{"formula": "V4InC2As(11-20) surface", "sg": "P-6m2", "case": "t_film = 6.0 Å", "xc": "HSE06", "computed bandgap energy [eV]": 0.00}
{"formula": "KHClI", "sg": "Pm", "case": "neutral H vacancy, 32-atom cell", "xc": "LDA", "total magnetization of the cell [Bohr magnetons]": 1, "highest spin magnetic moment among all atomic sites [Bohr magnetons]": 0.515}
{"formula": "Nd2Ni2Al(100) surface", "sg": "Immm", "case": "t_film = 4.1 Å", "xc": "PBEsol", "magnetic moment [μ_B/atom]": 1.52}
{"formula": "ordered Si0.5Sn0.5", "sg": "Pnnm", "xc": "HSE06", "computed bandgap energy [eV]": 0.97}
{"formula": "Fe9Al15O32", "sg": "C2/m", "xc": "rMS-RPBEl", "remark": "not the ground state", "density of states within about 0.4 eV of the Fermi energy [states/eV per atom]": 0.211, "spin polarisation near the Fermi level [%]": -99.08, "highest spin magnetic moment among all atomic sites [Bohr magnetons]": 3.765}
{"formula": "Ca2H3Br", "sg": "P-3m1", "case": "point defect Ca_i×, periodic cell with 54 atoms", "xc": "MS2", "total magnetization of the cell [Bohr magnetons]": 2, "highest spin magnetic moment among all atomic sites [Bohr magnetons]": 0.541}
{"formula": "ScFeSi", "sg": "P4/nmm", "case": "point defect Os_Fe, 1 out of 8", "xc": "LDA", "remark": "doubtful: it includes the strain energy of another functional's geometry", "substitution energy [eV]": 0.47}
{"formula": "Cs2AgF5", "sg": "P4/mmm", "case": "Ba substituting for Cs, 12.5% Ba", "xc": "r²SCAN", "remark": "doubtful: the cells may be in different spin or electronic states, so their differences needn't come from the stated change", "total magnetization of the cell [Bohr magnetons]": 5, "highest spin magnetic moment among all atomic sites [Bohr magnetons]": 0.638}
{"formula": "Hf4S3Se3Te2", "sg": "P1", "xc": "rVV10", "remark": "doubtful: it relaxed to a cell whose proportions differ from the given one's by over 8%", "density of states within about 0.4 eV of the Fermi energy [states/eV per atom]": 0.197}
{"formula": "WCr8(110) surface", "sg": "I4/mmm", "case": "t_film = 12.1 Å", "xc": "PBEsol", "density of states within about 0.2 eV of the Fermi energy [states/eV per atom]": 0.944}
{"formula": "L11-ordered AuCu", "case": "point defect Pt_Au, 1 out of 16", "xc": "r²SCAN", "substitution energy [eV]": -0.37}
{"formula": "Rb2Sb2SSe3", "sg": "P1", "case": "As substituting for Se (site 1 of 3), 1 in 12", "xc": "PBEsol", "substitution energy [eV]": 1.84}
{"formula": "Y3Te2S2", "sg": "P-1", "case": "neutral Y vacancy (next to 4 S and 2 Te), 35-atom cell, from the pure elements", "xc": "HSE06", "remark": "doubtful: it includes the strain energy of another functional's geometry", "ΔE_f [eV]": 2.19}
{"formula": "wolframite-type MgMoO4", "sg": "P2/c", "case": "point defect Zr_Mg, 1 out of 4", "xc": "r²SCAN", "a [angstrom]": 4.757, "cell length b [angstrom]": 5.672, "unit cell dimension c [angstrom]": 4.964, "avg. dopant–NN distance (6 neighbors) [angstrom]": 2.111, "lattice volume change on a per-atom basis [%]": 2.484}
{"formula": "Ba3Al2GeSi", "case": "(100) film, about 11 Å thick (on the ordered crystal's own axes), with Mg for the outermost Al", "xc": "r²SCAN", "computed bandgap energy [eV]": 0.00}
{"formula": "Ir2CoGe4", "case": "(110)-oriented film, ca. 10 Å thick, in the ordered crystal's own setting", "xc": "PBEsol", "WF [eV]": 4.74}
{"formula": "TaO", "sg": "Pm-3m", "case": "(110) surface, 9.9 Å film", "xc": "r2SCAN-L", "remark": "doubtful: it includes the strain energy of another functional's geometry", "E_surf [J/m^2]": 2.81}
{"formula": "ZnAl4O7", "sg": "C2/c", "case": "point defect H_i×, 48-atom host supercell, chemical potentials taken from the elemental phases", "xc": "rev-vdW-DF2", "remark": "doubtful: it includes the strain energy of another functional's geometry", "ΔE_f [eV]": 2.60}
{"formula": "BaMgGa", "sg": "P4/nmm", "case": "point defect Sn_Ga, 1 out of 8", "xc": "PET-MAD-S 1.6 (machine-learned potential)", "substitution energy [eV]": -0.83}
{"formula": "Sr2Bi2O2Te3(010) surface", "sg": "C2/m", "case": "t_film = 6.4 Å", "xc": "HSE06", "remark": "doubtful: it includes the strain energy of another functional's geometry", "E_surf [J/m^2]": 0.65}
{"formula": "Ta2WMn", "case": "(100)-oriented film, roughly 9 Å in thickness, a {110} face of the cubic parent, outermost manganese substituted with iron", "xc": "HSE12s+SOC", "density of states within about 0.2 eV of the Fermi energy [states/eV per atom]": 0.567}
{"formula": "HfZrO(11-20) surface", "sg": "P3m1", "case": "t_film = 8.1 Å", "xc": "HSE06", "computed bandgap energy [eV]": 0.00}
{"formula": "MnFe2Ni3", "sg": "Amm2", "xc": "HSE06", "magnetic moment [μ_B/atom]": 1.96}
{"formula": "Rb2WClBr5", "sg": "I4mm", "xc": "PET-MAD-S 1.6 (machine-learned potential)", "G_VRH [GPa]": 7.05, "Young's modulus E in the Hill approximation [GPa]": 18.10, "elastic modulus C11 [GPa]": 25.50, "elastic modulus C12 [GPa]": 4.15, "elastic modulus C13 [GPa]": 11.75, "elastic modulus C33 [GPa]": 19.35}